{"compound": "In3S4", "space_group": "I41/amd", "system": "Ge substituting for In (6-fold site), 1 in 12", "method": "DFT (PBEsol)", "substitution energy [eV]": 0.4}
{"compound": "InGa2Al4N7", "space_group": "R3m", "system": "S substituting for N (site 5 of 7), 1 in 21", "method": "MACE-MPA-0 (machine-learned potential)", "substitution energy [eV]": 1.8}
{"compound": "Ag7In", "space_group": "Fm-3m, no. 225", "system": "cadmium-on-indium substitution, 1 in 4", "method": "BEEF-vdW", "remark": "doubtful: it includes the strain energy of another functional's geometry", "substitution energy [eV]": -0.1}
{"compound": "MgTaNi2", "space_group": "P4/mmm", "system": "Zr substituting for Ta, 1 in 8", "method": "hybrid DFT (HSE06)", "remark": "doubtful: it includes the strain energy of another functional's geometry", "substitution energy [eV]": -0.4}
{"compound": "W7Mo", "space_group": "R-3m, no. 166", "system": "tantalum-on-molybdenum substitution, 1 in 4", "method": "AM05", "remark": "doubtful: it includes the strain energy of another functional's geometry", "substitution energy [eV]": -0.5}
{"compound": "TiTa5Al2C4", "space_group": "P3m1, no. 156", "system": "niobium-on-titanium substitution, 1 in 4", "method": "r2SCAN+SOC", "remark": "doubtful: it includes the strain energy of another functional's geometry", "substitution energy [eV]": 0.5}
{"compound": "Pb2ZrNbO6", "space_group": "R3m, no. 160", "system": "copper-on-lead substitution (site 1 of 2), 1 in 8", "method": "SevenNet-l3i5 (machine-learned potential)", "substitution energy [eV]": 0.4}
{"compound": "double perovskite Ba2InSbO6", "system": "mercury-on-indium substitution, 1 in 4", "method": "PET-OMat-S (machine-learned potential)", "substitution energy [eV]": 4.3}
{"compound": "TaRuPd2", "space_group": "P4/mmm, no. 123", "system": "manganese-on-ruthenium substitution, 1 in 8", "method": "MACE-MPA-0 (machine-learned potential)", "substitution energy [eV]": 0.3}
{"compound": "Ga3Al4N7", "space_group": "Cm, no. 8", "system": "zinc-on-gallium substitution (site 1 of 3), 1 in 6", "method": "r2SCAN+rVV10", "substitution energy [eV]": 2.8}
{"compound": "Ba2Ag", "space_group": "P31m, no. 157", "system": "palladium-on-silver substitution (site 1 of 2), 1 in 9", "method": "DFT (r2SCAN)", "substitution energy [eV]": -0.8}
{"compound": "Mg2SiO4", "space_group": "Cmc21, no. 36", "system": "lutetium-on-magnesium substitution (4-fold site), 1 in 12", "method": "DFT (LDA)", "remark": "doubtful: it includes the strain energy of another functional's geometry", "substitution energy [eV]": 1.7}